Q: What does HSE give for defect complex of an oxygen vacancy and an added hydrogen atom near the a-SiO2/a-InGaZnO4 heterointerface (model 2) (2.3 Å from interface 1 on the amorphous InGaZnO4 side) (remark: one site in one model; the defect moves or rebonds away from this site; an unsure charge correction; a lower structure may be missing; the passivant doesn't stay bonded at the defect; a nearby site is lower; a lower state of another sort isn't counted; includes a wider rearrangement of the stack; not checked against measurements)?
A: The hydrogen binding energy with respect to interstitial H 5.0 Å into amorphous InGaZnO4 (positive = bound), Fermi level at the valence-band maximum of amorphous InGaZnO4 is -0.04 eV, the energy to release H to an interstitial site 5.0 Å into amorphous InGaZnO4, Fermi level at mid-gap of amorphous InGaZnO4 is -0.04 eV and the H binding energy relative to interstitial H 5.0 Å into a-InGaZnO4, positive if bound, EF at the CBM of a-InGaZnO4 is -0.04 eV.